Relaxed structures from a DFT study of these cases:
- a 2-atom Mg cluster on bare TaC(100)
- a single Mg adatom on bare TaC(100)
- a 3-atom Mg cluster on bare TaC(100)
- a 4-atom Mg cluster on bare TaC(100)
- a 5-atom Mg cluster on bare TaC(100)
- a 6-atom Mg cluster on bare TaC(100)

They can include metastable forms and reference structures, such as a clean host or a free molecule. Learned potentials proposed many of the starting structures, and made any amorphous part.

A slab (C52Mg4Ta52), relaxed in r2SCAN+rVV10 with the first 52 atoms held:
108
Lattice="11.3545 0 0 0 11.3545 0 0 0 25.2" pbc="T T F"
C 0 0 2
Ta 2.184 0.437 2
C 4.367 0.873 2
Ta 6.551 1.31 2
C 8.734 1.747 2
Ta 10.918 2.184 2
C 1.747 2.62 2
Ta 3.93 3.057 2
C 6.114 3.494 2
Ta 8.298 3.93 2
C 10.481 4.367 2
Ta 1.31 4.804 2
C 3.494 5.24 2
Ta 5.677 5.677 2
C 7.861 6.114 2
Ta 10.044 6.551 2
C 0.873 6.987 2
Ta 3.057 7.424 2
C 5.24 7.861 2
Ta 7.424 8.298 2
C 9.608 8.734 2
Ta 0.437 9.171 2
C 2.62 9.608 2
Ta 4.804 10.044 2
C 6.987 10.481 2
Ta 9.171 10.918 2
Ta 0 0 4.227
C 2.184 0.437 4.227
Ta 4.367 0.873 4.227
C 6.551 1.31 4.227
Ta 8.734 1.747 4.227
C 10.918 2.184 4.227
Ta 1.747 2.62 4.227
C 3.93 3.057 4.227
Ta 6.114 3.494 4.227
C 8.298 3.93 4.227
Ta 10.481 4.367 4.227
C 1.31 4.804 4.227
Ta 3.494 5.24 4.227
C 5.677 5.677 4.227
Ta 7.861 6.114 4.227
C 10.044 6.551 4.227
Ta 0.873 6.987 4.227
C 3.057 7.424 4.227
Ta 5.24 7.861 4.227
C 7.424 8.298 4.227
Ta 9.608 8.734 4.227
C 0.437 9.171 4.227
Ta 2.62 9.608 4.227
C 4.804 10.044 4.227
Ta 6.987 10.481 4.227
C 9.171 10.918 4.227
Ta 2.195 0.433 6.396
Ta 10.905 2.173 6.4
Ta 3.941 3.045 6.4
Ta 8.294 3.919 6.396
Ta 1.31 4.804 6.392
Ta 5.68 5.689 6.396
Ta 10.034 6.563 6.4
Ta 3.069 7.435 6.4
Ta 0.425 9.174 6.396
C 6.988 10.481 6.444
C 0.004 0 6.498
C 4.371 0.874 6.488
Ta 6.556 1.298 6.47
C 8.733 1.743 6.488
C 1.746 2.618 6.47
C 6.114 3.498 6.498
C 10.479 4.367 6.47
C 3.496 5.24 6.47
C 7.861 6.11 6.498
C 0.873 6.989 6.47
C 5.24 7.866 6.488
Ta 7.418 8.309 6.47
C 9.603 8.735 6.488
C 2.616 9.608 6.498
Ta 4.816 10.05 6.471
Ta 9.159 10.913 6.471
Ta 1.743 2.627 8.54
Ta 10.488 4.371 8.54
Ta 3.487 5.237 8.54
Ta 0.877 6.981 8.54
Ta 0.021 0.01 8.579
Ta 4.34 0.891 8.621
Ta 8.752 1.775 8.621
Ta 6.104 3.515 8.579
Ta 7.87 6.093 8.579
Ta 5.223 7.833 8.621
Ta 9.635 8.717 8.621
Ta 2.599 9.598 8.579
Ta 6.987 10.481 8.562
C 2.174 0.447 8.726
C 6.552 1.317 8.671
C 10.928 2.195 8.719
C 3.919 3.067 8.719
C 8.307 3.94 8.726
C 1.31 4.804 8.715
C 5.667 5.668 8.726
C 10.055 6.541 8.719
C 3.047 7.413 8.719
C 7.422 8.291 8.671
C 0.446 9.161 8.726
C 4.797 10.046 8.67
C 9.178 10.916 8.67
Mg 6.561 1.249 10.864
Mg 7.413 8.359 10.864
Mg 4.863 10.055 10.864
Mg 9.111 10.908 10.864

A slab (C52Mg4Ta52), relaxed in RPBE with the first 52 atoms held:
108
Lattice="11.3545 0 0 0 11.3545 0 0 0 25.2" pbc="T T F"
C 0 0 2
Ta 2.184 0.437 2
C 4.367 0.873 2
Ta 6.551 1.31 2
C 8.734 1.747 2
Ta 10.918 2.184 2
C 1.747 2.62 2
Ta 3.93 3.057 2
C 6.114 3.494 2
Ta 8.298 3.93 2
C 10.481 4.367 2
Ta 1.31 4.804 2
C 3.494 5.24 2
Ta 5.677 5.677 2
C 7.861 6.114 2
Ta 10.044 6.551 2
C 0.873 6.987 2
Ta 3.057 7.424 2
C 5.24 7.861 2
Ta 7.424 8.298 2
C 9.608 8.734 2
Ta 0.437 9.171 2
C 2.62 9.608 2
Ta 4.804 10.044 2
C 6.987 10.481 2
Ta 9.171 10.918 2
Ta 0 0 4.227
C 2.184 0.437 4.227
Ta 4.367 0.873 4.227
C 6.551 1.31 4.227
Ta 8.734 1.747 4.227
C 10.918 2.184 4.227
Ta 1.747 2.62 4.227
C 3.93 3.057 4.227
Ta 6.114 3.494 4.227
C 8.298 3.93 4.227
Ta 10.481 4.367 4.227
C 1.31 4.804 4.227
Ta 3.494 5.24 4.227
C 5.677 5.677 4.227
Ta 7.861 6.114 4.227
C 10.044 6.551 4.227
Ta 0.873 6.987 4.227
C 3.057 7.424 4.227
Ta 5.24 7.861 4.227
C 7.424 8.298 4.227
Ta 9.608 8.734 4.227
C 0.437 9.171 4.227
Ta 2.62 9.608 4.227
C 4.804 10.044 4.227
Ta 6.987 10.481 4.227
C 9.171 10.918 4.227
Ta 2.192 0.434 6.429
Ta 10.91 2.175 6.433
Ta 3.94 3.048 6.434
Ta 8.295 3.921 6.429
Ta 1.31 4.804 6.425
Ta 5.68 5.686 6.429
Ta 10.036 6.559 6.433
Ta 3.066 7.433 6.433
Ta 0.428 9.173 6.429
C 0.002 -0.001 6.528
C 4.369 0.873 6.516
Ta 6.555 1.3 6.503
C 8.736 1.745 6.516
C 1.748 2.62 6.497
C 6.115 3.496 6.528
C 10.48 4.366 6.497
C 3.494 5.241 6.496
C 7.86 6.112 6.528
C 0.873 6.988 6.496
C 5.24 7.862 6.516
Ta 7.42 8.308 6.503
C 9.606 8.733 6.516
C 2.618 9.608 6.528
Ta 4.814 10.048 6.503
C 6.987 10.481 6.476
Ta 9.16 10.913 6.502
Ta 0.02 0.008 8.637
Ta 1.744 2.626 8.595
Ta 6.106 3.514 8.637
Ta 10.487 4.37 8.595
Ta 3.488 5.237 8.595
Ta 7.869 6.093 8.637
Ta 0.876 6.981 8.595
Ta 2.6 9.599 8.637
Ta 6.987 10.481 8.618
Ta 4.343 0.89 8.676
C 6.553 1.315 8.738
Ta 8.752 1.771 8.676
Ta 5.223 7.836 8.676
C 7.422 8.292 8.738
Ta 9.632 8.717 8.676
C 4.799 10.046 8.738
C 9.176 10.915 8.738
C 2.176 0.445 8.797
C 10.928 2.193 8.789
C 3.921 3.067 8.789
C 8.306 3.938 8.797
C 1.31 4.803 8.782
C 5.668 5.669 8.797
C 10.054 6.54 8.789
C 3.047 7.414 8.789
C 0.444 9.162 8.797
Mg 6.559 1.257 10.978
Mg 7.415 8.349 10.978
Mg 4.854 10.052 10.978
Mg 9.12 10.908 10.978

A slab (C52Mg4Ta52), relaxed in PBEsol with the first 52 atoms held:
108
Lattice="11.3545 0 0 0 11.3545 0 0 0 25.2" pbc="T T F"
C 0 0 2
Ta 2.184 0.437 2
C 4.367 0.873 2
Ta 6.551 1.31 2
C 8.734 1.747 2
Ta 10.918 2.184 2
C 1.747 2.62 2
Ta 3.93 3.057 2
C 6.114 3.494 2
Ta 8.298 3.93 2
C 10.481 4.367 2
Ta 1.31 4.804 2
C 3.494 5.24 2
Ta 5.677 5.677 2
C 7.861 6.114 2
Ta 10.044 6.551 2
C 0.873 6.987 2
Ta 3.057 7.424 2
C 5.24 7.861 2
Ta 7.424 8.298 2
C 9.608 8.734 2
Ta 0.437 9.171 2
C 2.62 9.608 2
Ta 4.804 10.044 2
C 6.987 10.481 2
Ta 9.171 10.918 2
Ta 0 0 4.227
C 2.184 0.437 4.227
Ta 4.367 0.873 4.227
C 6.551 1.31 4.227
Ta 8.734 1.747 4.227
C 10.918 2.184 4.227
Ta 1.747 2.62 4.227
C 3.93 3.057 4.227
Ta 6.114 3.494 4.227
C 8.298 3.93 4.227
Ta 10.481 4.367 4.227
C 1.31 4.804 4.227
Ta 3.494 5.24 4.227
C 5.677 5.677 4.227
Ta 7.861 6.114 4.227
C 10.044 6.551 4.227
Ta 0.873 6.987 4.227
C 3.057 7.424 4.227
Ta 5.24 7.861 4.227
C 7.424 8.298 4.227
Ta 9.608 8.734 4.227
C 0.437 9.171 4.227
Ta 2.62 9.608 4.227
C 4.804 10.044 4.227
Ta 6.987 10.481 4.227
C 9.171 10.918 4.227
Ta 2.192 0.434 6.39
Ta 6.556 1.3 6.448
Ta 10.909 2.174 6.394
Ta 3.94 3.048 6.394
Ta 8.295 3.921 6.39
Ta 1.31 4.804 6.386
Ta 5.68 5.685 6.39
Ta 10.035 6.559 6.394
Ta 3.066 7.434 6.394
Ta 7.419 8.308 6.448
Ta 0.428 9.173 6.39
Ta 4.814 10.049 6.449
C 6.987 10.481 6.431
Ta 9.16 10.912 6.448
C 0.003 -0.001 6.478
C 4.37 0.874 6.468
C 8.736 1.744 6.468
C 1.749 2.619 6.455
C 6.115 3.496 6.478
C 10.48 4.365 6.455
C 3.495 5.241 6.455
C 7.86 6.111 6.478
C 0.872 6.989 6.455
C 5.24 7.862 6.468
C 9.605 8.732 6.468
C 2.617 9.608 6.478
Ta 1.744 2.626 8.52
Ta 10.487 4.37 8.52
Ta 3.488 5.237 8.52
Ta 0.876 6.981 8.52
Ta 6.987 10.481 8.534
Ta 0.021 0.008 8.553
Ta 4.342 0.89 8.586
C 6.553 1.315 8.649
Ta 8.751 1.772 8.585
Ta 6.106 3.514 8.553
Ta 7.869 6.093 8.553
Ta 5.224 7.835 8.586
C 7.422 8.293 8.649
Ta 9.633 8.717 8.585
Ta 2.6 9.599 8.553
C 4.799 10.046 8.649
C 9.176 10.915 8.649
C 2.176 0.445 8.705
C 10.928 2.193 8.699
C 3.921 3.067 8.699
C 8.306 3.938 8.705
C 1.31 4.804 8.695
C 5.668 5.669 8.705
C 10.054 6.54 8.699
C 3.047 7.414 8.699
C 0.445 9.162 8.705
Mg 6.561 1.249 10.839
Mg 7.414 8.357 10.839
Mg 4.863 10.054 10.839
Mg 9.112 10.907 10.839

A slab (C52Mg5Ta52), relaxed in r2SCAN+rVV10 with the first 52 atoms held:
109
Lattice="11.3545 0 0 0 11.3545 0 0 0 25.2" pbc="T T F"
C 0 0 2
Ta 2.184 0.437 2
C 4.367 0.873 2
Ta 6.551 1.31 2
C 8.734 1.747 2
Ta 10.918 2.184 2
C 1.747 2.62 2
Ta 3.93 3.057 2
C 6.114 3.494 2
Ta 8.298 3.93 2
C 10.481 4.367 2
Ta 1.31 4.804 2
C 3.494 5.24 2
Ta 5.677 5.677 2
C 7.861 6.114 2
Ta 10.044 6.551 2
C 0.873 6.987 2
Ta 3.057 7.424 2
C 5.24 7.861 2
Ta 7.424 8.298 2
C 9.608 8.734 2
Ta 0.437 9.171 2
C 2.62 9.608 2
Ta 4.804 10.044 2
C 6.987 10.481 2
Ta 9.171 10.918 2
Ta 0 0 4.227
C 2.184 0.437 4.227
Ta 4.367 0.873 4.227
C 6.551 1.31 4.227
Ta 8.734 1.747 4.227
C 10.918 2.184 4.227
Ta 1.747 2.62 4.227
C 3.93 3.057 4.227
Ta 6.114 3.494 4.227
C 8.298 3.93 4.227
Ta 10.481 4.367 4.227
C 1.31 4.804 4.227
Ta 3.494 5.24 4.227
C 5.677 5.677 4.227
Ta 7.861 6.114 4.227
C 10.044 6.551 4.227
Ta 0.873 6.987 4.227
C 3.057 7.424 4.227
Ta 5.24 7.861 4.227
C 7.424 8.298 4.227
Ta 9.608 8.734 4.227
C 0.437 9.171 4.227
Ta 2.62 9.608 4.227
C 4.804 10.044 4.227
Ta 6.987 10.481 4.227
C 9.171 10.918 4.227
Ta 2.187 0.432 6.41
Ta 6.538 1.318 6.393
Ta 10.934 2.193 6.393
Ta 8.3 3.939 6.387
Ta 5.675 5.669 6.399
C 0.875 6.986 6.449
Ta 7.436 8.295 6.393
Ta 4.791 10.047 6.388
Ta 9.182 10.902 6.399
C 0.001 0.003 6.497
C 4.364 0.872 6.503
C 8.733 1.746 6.471
C 1.747 2.617 6.477
Ta 3.911 3.06 6.469
C 6.117 3.494 6.497
C 10.48 4.37 6.486
Ta 1.311 4.803 6.465
C 3.49 5.242 6.469
C 7.857 6.114 6.502
Ta 10.053 6.56 6.468
Ta 3.046 7.422 6.463
C 5.247 7.862 6.496
C 9.614 8.734 6.488
Ta 0.443 9.162 6.465
C 2.622 9.606 6.488
C 6.987 10.483 6.47
Ta 8.727 1.736 8.538
Ta 6.988 10.49 8.539
Ta 11.346 0.017 8.58
Ta 4.375 0.864 8.596
Ta 1.734 2.594 8.601
Ta 6.132 3.491 8.586
Ta 10.456 4.335 8.609
Ta 3.522 5.248 8.598
Ta 7.838 6.108 8.586
Ta 0.88 6.978 8.569
Ta 5.263 7.875 8.573
Ta 9.586 8.749 8.623
Ta 2.636 9.632 8.622
C 2.182 0.434 8.723
C 6.563 1.303 8.706
C 10.905 2.172 8.73
C 3.928 3.067 8.683
C 8.289 3.919 8.722
C 1.307 4.798 8.658
C 5.692 5.68 8.718
C 10.045 6.549 8.669
C 3.067 7.422 8.675
C 7.418 8.305 8.725
C 0.44 9.172 8.665
C 4.815 10.056 8.726
C 9.157 10.925 8.715
Mg 3.84 3.045 10.864
Mg 1.278 4.737 10.871
Mg 10.124 6.559 10.865
Mg 2.984 7.426 10.867
Mg 0.441 9.153 10.866

A slab (C52Mg5Ta52), relaxed in r2SCAN+rVV10 with the first 52 atoms held:
109
Lattice="11.3545 0 0 0 11.3545 0 0 0 25.2" pbc="T T F"
C 0 0 2
Ta 2.184 0.437 2
C 4.367 0.873 2
Ta 6.551 1.31 2
C 8.734 1.747 2
Ta 10.918 2.184 2
C 1.747 2.62 2
Ta 3.93 3.057 2
C 6.114 3.494 2
Ta 8.298 3.93 2
C 10.481 4.367 2
Ta 1.31 4.804 2
C 3.494 5.24 2
Ta 5.677 5.677 2
C 7.861 6.114 2
Ta 10.044 6.551 2
C 0.873 6.987 2
Ta 3.057 7.424 2
C 5.24 7.861 2
Ta 7.424 8.298 2
C 9.608 8.734 2
Ta 0.437 9.171 2
C 2.62 9.608 2
Ta 4.804 10.044 2
C 6.987 10.481 2
Ta 9.171 10.918 2
Ta 0 0 4.227
C 2.184 0.437 4.227
Ta 4.367 0.873 4.227
C 6.551 1.31 4.227
Ta 8.734 1.747 4.227
C 10.918 2.184 4.227
Ta 1.747 2.62 4.227
C 3.93 3.057 4.227
Ta 6.114 3.494 4.227
C 8.298 3.93 4.227
Ta 10.481 4.367 4.227
C 1.31 4.804 4.227
Ta 3.494 5.24 4.227
C 5.677 5.677 4.227
Ta 7.861 6.114 4.227
C 10.044 6.551 4.227
Ta 0.873 6.987 4.227
C 3.057 7.424 4.227
Ta 5.24 7.861 4.227
C 7.424 8.298 4.227
Ta 9.608 8.734 4.227
C 0.437 9.171 4.227
Ta 2.62 9.608 4.227
C 4.804 10.044 4.227
Ta 6.987 10.481 4.227
C 9.171 10.918 4.227
Ta 2.172 0.446 6.4
Ta 6.559 1.322 6.4
Ta 3.921 3.06 6.393
Ta 5.686 5.676 6.393
Ta 3.048 7.413 6.4
Ta 7.436 8.29 6.4
Ta 0.435 9.163 6.393
Ta 4.804 10.045 6.393
Ta 9.173 10.928 6.393
C 11.352 0.001 6.496
C 4.366 0.875 6.471
C 8.733 1.75 6.49
Ta 10.909 2.208 6.47
C 1.744 2.62 6.49
C 6.114 3.497 6.496
Ta 8.32 3.94 6.471
C 10.481 4.369 6.454
Ta 1.288 4.796 6.471
C 3.494 5.239 6.496
C 7.863 6.115 6.49
Ta 10.052 6.53 6.471
C 0.874 6.985 6.49
C 5.241 7.86 6.471
C 9.61 8.736 6.496
C 2.619 9.607 6.471
C 6.988 10.482 6.471
Ta 4.373 0.868 8.54
Ta 5.234 7.868 8.539
Ta 2.626 9.615 8.54
Ta 6.981 10.476 8.54
Ta 8.715 1.719 8.608
Ta 1.775 2.602 8.608
Ta 6.093 3.486 8.573
Ta 10.481 4.368 8.599
Ta 3.514 5.249 8.573
Ta 7.831 6.133 8.609
Ta 0.892 7.017 8.608
Ta 9.6 8.756 8.573
Ta 0.007 11.334 8.573
C 2.194 0.427 8.721
C 6.54 1.3 8.721
C 10.918 2.169 8.69
C 3.939 3.049 8.729
C 8.282 3.931 8.69
C 1.325 4.805 8.69
C 5.668 5.687 8.729
C 10.044 6.567 8.69
C 3.067 7.435 8.721
C 7.413 8.309 8.721
C 0.446 9.18 8.729
C 4.803 10.045 8.716
C 9.162 10.91 8.729
Mg 10.906 2.254 10.897
Mg 8.367 3.943 10.897
Mg 1.24 4.793 10.897
Mg 10.056 6.481 10.897
Mg 10.481 4.368 13.029

A slab (C52Mg5Ta52), relaxed in RPBE with the first 52 atoms held:
109
Lattice="11.3545 0 0 0 11.3545 0 0 0 25.2" pbc="T T F"
C 0 0 2
Ta 2.184 0.437 2
C 4.367 0.873 2
Ta 6.551 1.31 2
C 8.734 1.747 2
Ta 10.918 2.184 2
C 1.747 2.62 2
Ta 3.93 3.057 2
C 6.114 3.494 2
Ta 8.298 3.93 2
C 10.481 4.367 2
Ta 1.31 4.804 2
C 3.494 5.24 2
Ta 5.677 5.677 2
C 7.861 6.114 2
Ta 10.044 6.551 2
C 0.873 6.987 2
Ta 3.057 7.424 2
C 5.24 7.861 2
Ta 7.424 8.298 2
C 9.608 8.734 2
Ta 0.437 9.171 2
C 2.62 9.608 2
Ta 4.804 10.044 2
C 6.987 10.481 2
Ta 9.171 10.918 2
Ta 0 0 4.227
C 2.184 0.437 4.227
Ta 4.367 0.873 4.227
C 6.551 1.31 4.227
Ta 8.734 1.747 4.227
C 10.918 2.184 4.227
Ta 1.747 2.62 4.227
C 3.93 3.057 4.227
Ta 6.114 3.494 4.227
C 8.298 3.93 4.227
Ta 10.481 4.367 4.227
C 1.31 4.804 4.227
Ta 3.494 5.24 4.227
C 5.677 5.677 4.227
Ta 7.861 6.114 4.227
C 10.044 6.551 4.227
Ta 0.873 6.987 4.227
C 3.057 7.424 4.227
Ta 5.24 7.861 4.227
C 7.424 8.298 4.227
Ta 9.608 8.734 4.227
C 0.437 9.171 4.227
Ta 2.62 9.608 4.227
C 4.804 10.044 4.227
Ta 6.987 10.481 4.227
C 9.171 10.918 4.227
Ta 2.186 0.432 6.443
Ta 6.538 1.316 6.426
Ta 10.927 2.19 6.426
Ta 8.298 3.938 6.42
Ta 5.675 5.671 6.432
Ta 7.433 8.295 6.426
Ta 4.794 10.045 6.422
Ta 9.179 10.906 6.432
C 0 0.001 6.527
C 4.364 0.869 6.531
C 8.73 1.747 6.497
C 1.742 2.617 6.506
Ta 3.914 3.057 6.499
C 6.114 3.494 6.524
C 10.479 4.368 6.515
Ta 1.31 4.803 6.497
C 3.493 5.24 6.498
C 7.859 6.114 6.531
Ta 10.053 6.558 6.5
C 0.875 6.986 6.48
Ta 3.048 7.423 6.493
C 5.245 7.861 6.524
C 9.609 8.734 6.516
Ta 0.439 9.163 6.496
C 2.621 9.607 6.515
C 6.987 10.483 6.496
Ta 11.346 0.015 8.638
Ta 8.727 1.737 8.591
Ta 6.13 3.491 8.642
Ta 3.519 5.247 8.65
Ta 7.84 6.108 8.642
Ta 0.88 6.977 8.622
Ta 5.261 7.874 8.629
Ta 6.988 10.488 8.593
Ta 4.373 0.864 8.652
Ta 1.732 2.595 8.654
Ta 10.457 4.338 8.664
C 1.308 4.799 8.73
C 10.046 6.549 8.737
C 3.065 7.423 8.742
Ta 9.587 8.748 8.677
C 0.44 9.17 8.733
Ta 2.635 9.629 8.675
C 2.181 0.434 8.798
C 6.561 1.303 8.78
C 10.904 2.172 8.803
C 3.926 3.065 8.75
C 8.288 3.92 8.796
C 5.69 5.679 8.792
C 7.418 8.304 8.799
C 4.815 10.053 8.8
C 9.158 10.925 8.789
Mg 3.839 3.037 10.981
Mg 1.266 4.731 10.994
Mg 10.12 6.562 10.983
Mg 2.981 7.428 10.984
Mg 0.432 9.167 10.984

A slab (C52Mg5Ta52), relaxed in PBEsol with the first 52 atoms held:
109
Lattice="11.3545 0 0 0 11.3545 0 0 0 25.2" pbc="T T F"
C 0 0 2
Ta 2.184 0.437 2
C 4.367 0.873 2
Ta 6.551 1.31 2
C 8.734 1.747 2
Ta 10.918 2.184 2
C 1.747 2.62 2
Ta 3.93 3.057 2
C 6.114 3.494 2
Ta 8.298 3.93 2
C 10.481 4.367 2
Ta 1.31 4.804 2
C 3.494 5.24 2
Ta 5.677 5.677 2
C 7.861 6.114 2
Ta 10.044 6.551 2
C 0.873 6.987 2
Ta 3.057 7.424 2
C 5.24 7.861 2
Ta 7.424 8.298 2
C 9.608 8.734 2
Ta 0.437 9.171 2
C 2.62 9.608 2
Ta 4.804 10.044 2
C 6.987 10.481 2
Ta 9.171 10.918 2
Ta 0 0 4.227
C 2.184 0.437 4.227
Ta 4.367 0.873 4.227
C 6.551 1.31 4.227
Ta 8.734 1.747 4.227
C 10.918 2.184 4.227
Ta 1.747 2.62 4.227
C 3.93 3.057 4.227
Ta 6.114 3.494 4.227
C 8.298 3.93 4.227
Ta 10.481 4.367 4.227
C 1.31 4.804 4.227
Ta 3.494 5.24 4.227
C 5.677 5.677 4.227
Ta 7.861 6.114 4.227
C 10.044 6.551 4.227
Ta 0.873 6.987 4.227
C 3.057 7.424 4.227
Ta 5.24 7.861 4.227
C 7.424 8.298 4.227
Ta 9.608 8.734 4.227
C 0.437 9.171 4.227
Ta 2.62 9.608 4.227
C 4.804 10.044 4.227
Ta 6.987 10.481 4.227
C 9.171 10.918 4.227
Ta 2.185 0.433 6.402
Ta 6.538 1.316 6.388
Ta 10.928 2.191 6.389
Ta 3.912 3.057 6.442
Ta 8.298 3.938 6.384
Ta 1.311 4.802 6.445
Ta 5.676 5.67 6.394
Ta 10.051 6.559 6.446
C 0.875 6.985 6.435
Ta 3.047 7.423 6.44
Ta 7.434 8.296 6.389
Ta 0.441 9.163 6.443
Ta 4.793 10.044 6.386
Ta 9.179 10.905 6.393
C 0 0.002 6.478
C 4.364 0.868 6.481
C 8.73 1.747 6.456
C 1.742 2.616 6.459
C 6.113 3.494 6.475
C 10.479 4.369 6.467
C 3.492 5.24 6.451
C 7.858 6.115 6.481
C 5.245 7.86 6.475
C 9.611 8.735 6.469
C 2.621 9.607 6.468
C 6.987 10.483 6.455
Ta 8.726 1.737 8.518
Ta 0.879 6.977 8.54
Ta 5.261 7.873 8.546
Ta 6.987 10.489 8.519
Ta 11.346 0.016 8.555
Ta 4.372 0.863 8.564
Ta 1.731 2.595 8.568
Ta 6.13 3.493 8.556
Ta 10.456 4.337 8.576
C 1.307 4.8 8.641
Ta 3.519 5.248 8.562
Ta 7.838 6.108 8.558
C 10.046 6.55 8.648
Ta 9.586 8.748 8.588
C 0.439 9.17 8.644
Ta 2.635 9.63 8.587
C 2.181 0.434 8.706
C 6.559 1.304 8.69
C 10.904 2.173 8.709
C 3.926 3.065 8.657
C 8.288 3.92 8.702
C 5.689 5.679 8.701
C 3.064 7.422 8.653
C 7.418 8.304 8.704
C 4.813 10.053 8.706
C 9.158 10.925 8.696
Mg 3.83 3.054 10.834
Mg 1.27 4.736 10.85
Mg 10.128 6.562 10.84
Mg 2.975 7.422 10.84
Mg 0.439 9.159 10.841

A slab (C52Mg5Ta52), relaxed in RPBE with the first 52 atoms held:
109
Lattice="11.3545 0 0 0 11.3545 0 0 0 25.2" pbc="T T F"
C 0 0 2
Ta 2.184 0.437 2
C 4.367 0.873 2
Ta 6.551 1.31 2
C 8.734 1.747 2
Ta 10.918 2.184 2
C 1.747 2.62 2
Ta 3.93 3.057 2
C 6.114 3.494 2
Ta 8.298 3.93 2
C 10.481 4.367 2
Ta 1.31 4.804 2
C 3.494 5.24 2
Ta 5.677 5.677 2
C 7.861 6.114 2
Ta 10.044 6.551 2
C 0.873 6.987 2
Ta 3.057 7.424 2
C 5.24 7.861 2
Ta 7.424 8.298 2
C 9.608 8.734 2
Ta 0.437 9.171 2
C 2.62 9.608 2
Ta 4.804 10.044 2
C 6.987 10.481 2
Ta 9.171 10.918 2
Ta 0 0 4.227
C 2.184 0.437 4.227
Ta 4.367 0.873 4.227
C 6.551 1.31 4.227
Ta 8.734 1.747 4.227
C 10.918 2.184 4.227
Ta 1.747 2.62 4.227
C 3.93 3.057 4.227
Ta 6.114 3.494 4.227
C 8.298 3.93 4.227
Ta 10.481 4.367 4.227
C 1.31 4.804 4.227
Ta 3.494 5.24 4.227
C 5.677 5.677 4.227
Ta 7.861 6.114 4.227
C 10.044 6.551 4.227
Ta 0.873 6.987 4.227
C 3.057 7.424 4.227
Ta 5.24 7.861 4.227
C 7.424 8.298 4.227
Ta 9.608 8.734 4.227
C 0.437 9.171 4.227
Ta 2.62 9.608 4.227
C 4.804 10.044 4.227
Ta 6.987 10.481 4.227
C 9.171 10.918 4.227
Ta 2.175 0.446 6.433
Ta 6.559 1.319 6.433
Ta 3.922 3.059 6.426
Ta 5.686 5.676 6.426
Ta 3.048 7.416 6.433
Ta 7.432 8.289 6.433
Ta 0.435 9.163 6.426
Ta 4.804 10.045 6.425
Ta 9.173 10.927 6.426
C 11.353 0.001 6.524
C 4.367 0.875 6.496
C 8.734 1.749 6.518
Ta 10.912 2.203 6.5
C 1.745 2.62 6.518
C 6.114 3.495 6.524
Ta 8.316 3.937 6.5
C 10.481 4.369 6.484
Ta 1.292 4.798 6.499
C 3.494 5.239 6.525
C 7.862 6.114 6.518
Ta 10.05 6.533 6.5
C 0.873 6.986 6.518
C 5.24 7.86 6.496
C 9.609 8.735 6.525
C 2.619 9.608 6.496
C 6.988 10.481 6.496
Ta 4.372 0.868 8.594
Ta 6.094 3.487 8.63
Ta 3.513 5.248 8.63
Ta 5.235 7.867 8.594
Ta 9.601 8.754 8.63
Ta 2.626 9.613 8.594
Ta 6.982 10.476 8.594
Ta 0.007 11.335 8.63
Ta 8.716 1.721 8.666
Ta 1.773 2.603 8.666
Ta 10.481 4.367 8.652
Ta 7.835 6.132 8.666
Ta 0.891 7.014 8.666
C 2.193 0.426 8.794
C 6.539 1.301 8.793
C 10.918 2.17 8.753
C 3.938 3.049 8.802
C 8.283 3.931 8.753
C 1.324 4.804 8.753
C 5.669 5.686 8.802
C 10.044 6.565 8.753
C 3.068 7.434 8.793
C 7.415 8.309 8.793
C 0.445 9.179 8.802
C 4.804 10.045 8.787
C 9.162 10.91 8.802
Mg 10.908 2.248 11.009
Mg 8.362 3.94 11.009
Mg 1.245 4.794 11.009
Mg 10.054 6.486 11.009
Mg 10.48 4.367 13.242
